Computed values

According to HSE12, the (100) surface of Ge5Si (space group P21) (11.8 Å film, hydrogen-capped) has a calculated smallest valence-to-conduction band gap at the same k-point of 1.748 eV.
According to HSE06, an indium-for-gold substitution ($\mathrm{In_{Au}}$) (next to 10 Au and 2 Sn) in Au$_5$Sn (space group R32) (on 1 of 20 sublattice sites) (remark: doubtful) has an electronic DOS in a window of about ±0.4 eV centered on the Fermi energy of 0.204 states/eV per atom.